Simulation summary

At the r²SCAN level, monoclinic Sc2Pd3Ag4 (C2/m) shows a reflectance trough wavelength of 720 nm and a minimum reflectance of the dip of 43 %.

According to r²SCAN, cubic LiMgPdSn (F-43m) has a reflectance trough wavelength of 610 nm and a minimum reflectance of the dip of 5 %.

According to r²SCAN, tetragonal Sc5Ag4Au (P4/mmm) has a reflectance trough wavelength of 530 nm and a minimum reflectance of the dip of 30 %.

According to r²SCAN, LiOsO4 (P2/c) has a reflectance trough wavelength of 670 nm and a minimum reflectance of the dip of 10 %.

At the r²SCAN level, Zr3AgO (Pm-3m) shows a reflectance trough wavelength of 650 nm and a minimum reflectance of the dip of 52 %.

According to r²SCAN, FeCo2Ir (P4/mmm) has a reflectance trough wavelength of 410 nm and a minimum reflectance of the dip of 57 %.

At the r²SCAN level, TiMo2Al (F-43m) shows a reflectance trough wavelength of 600 nm and a minimum reflectance of the dip of 51 %.

At the r²SCAN level, tetragonal Sc2CoPdC (P4/mmm) shows a reflectance trough wavelength of 390 nm and a minimum reflectance of the dip of 35 %.

At the r²SCAN level, tetragonal Mn3FeCo4 (P4/mmm) shows a reflectance trough wavelength of 700 nm and a minimum reflectance of the dip of 49 %.

At the r²SCAN level, orthorhombic Ba2TaOS3 (Immm) shows a reflectance trough wavelength of 750 nm and a minimum reflectance of the dip of 12 %.

At the r²SCAN level, cubic Ca12Pd6Bi (Im-3) shows a reflectance trough wavelength of 610 nm and a minimum reflectance of the dip of 42 %.

According to r²SCAN, tetragonal Ca2NiAl4Ge2 (I4/mmm) has a reflectance trough wavelength of 430 nm and a minimum reflectance of the dip of 51 %.

At the r²SCAN level, rhombohedral Sr2MgRhZn6 (R-3m) shows a reflectance trough wavelength of 390 nm and a minimum reflectance of the dip of 45 %.

At the r²SCAN level, orthorhombic MgNi6Ga5 (Cmmm) shows a reflectance trough wavelength of 580 nm and a minimum reflectance of the dip of 41 %.

At the r2SCAN+rVV10 level, rhombohedral SrCa2Zn2Si2 (R-3m) shows a reflectance trough wavelength of 720 nm and a minimum reflectance of the dip of 38 %.

According to r²SCAN, orthorhombic Sr6Au5Sn (Immm) has a reflectance trough wavelength of 450 nm and a minimum reflectance of the dip of 24 %.

According to r²SCAN, ScMgNi (I4mm) has a reflectance trough wavelength of 550 nm and a minimum reflectance of the dip of 41 %.

According to r²SCAN, orthorhombic TiRhGa2 (Cmcm) has a reflectance trough wavelength of 490 nm and a minimum reflectance of the dip of 45 %.

At the r²SCAN level, tetragonal Ce2SbO2 (I4/mmm) shows a reflectance trough wavelength of 400 nm and a minimum reflectance of the dip of 20 %.

At the r²SCAN level, tetragonal Zr2NbIn (P4/mmm) shows a reflectance trough wavelength of 620 nm and a minimum reflectance of the dip of 46 %.

At the r²SCAN level, cubic BaMnGa3 (Pm-3m) shows a reflectance trough wavelength of 600 nm and a minimum reflectance of the dip of 44 %.

At the r²SCAN level, cubic RhCuZnIn (F-43m) shows a reflectance trough wavelength of 440 nm and a minimum reflectance of the dip of 28 %.

At the r²SCAN level, Sr2Au3In2 (Cmcm) shows a reflectance trough wavelength of 420 nm and a minimum reflectance of the dip of 51 %.

According to r²SCAN, Pd5BiTe (P4/mmm) has a reflectance trough wavelength of 420 nm and a minimum reflectance of the dip of 40 %.

According to r²SCAN, cubic Co7Pt (Fm-3m) has a reflectance trough wavelength of 500 nm and a minimum reflectance of the dip of 60 %.

At the r²SCAN level, Rh2TaIn (I4/mmm) shows a reflectance trough wavelength of 660 nm and a minimum reflectance of the dip of 48 %.

According to r²SCAN, orthorhombic NiRhSi (Pnma) has a reflectance trough wavelength of 460 nm and a minimum reflectance of the dip of 42 %.

At the r²SCAN level, orthorhombic Co3Ge (Cmcm) shows a reflectance trough wavelength of 640 nm and a minimum reflectance of the dip of 53 %.

According to r²SCAN, YNiRu2Ga4 (R-3m) has a reflectance trough wavelength of 500 nm and a minimum reflectance of the dip of 49 %.

At the r²SCAN level, hexagonal TiMnC (P-62m) shows a reflectance trough wavelength of 700 nm and a minimum reflectance of the dip of 51 %.

At the r²SCAN level, Ti4RhCu (P4/mmm) shows a reflectance trough wavelength of 400 nm and a minimum reflectance of the dip of 43 %.

At the r²SCAN level, NdOs4As12 (Im-3) shows a reflectance trough wavelength of 530 nm and a minimum reflectance of the dip of 43 %.